We ran LAK on r²SCAN geometries on an O atom (bonded to 1 In, 1 Ga and 2 Zn at 1.96 to 2.21 Å) in a-InGaZnO4 (cooling rate 3 K/ps) (melt-quench model no. 7, without defects) (remark: such values missed their lab check; a learned potential made the glass) and found that its NQCC C_Q for ¹⁷O is -2.20 MHz.